Simulation summary

TaNb5C4 in C2/m, dilute Se impurity by DFT (r2SCAN) → enthalpy of solution of Se substituting for C 2.02 eV, E_sol(Se_C) at the solubility limit 3.60 eV, misfit volume of substitutional selenium on the carbon sublattice 14.8 Å3
Nb4AlC2 in Cmcm, dilute Se impurity by DFT (r2SCAN) → enthalpy of solution of Se substituting for C 1.04 eV, E_sol(Se_C) at the solubility limit 2.62 eV, misfit volume of substitutional selenium on the carbon sublattice 14.8 Å3